Calculated properties

With PBE, we obtain for monoclinic Pb$_3$Cd$_3$Se$_2$STe$_3$ (Cm) an enthalpy of mixing ΔH$_{mix}$ from the R3m end members PbCdSeTe and PbCdSTe of 0.761 meV/atom.